DFT results

crystal  symmetry  method  formation energy from the elements [eV/atom]
orthorhombic TaLa$_{3}$O$_{7}$  C222$_{1}$  MACE-MPA-0 (machine-learned potential)  -3.6